tetragonal HfS₂ in I4̄2d, #122 was studied in DFT-PBE (remark: doubtful: it includes the strain energy of another functional's geometry), where its energy relative to the 1T phase equals 316.3 meV atom⁻¹.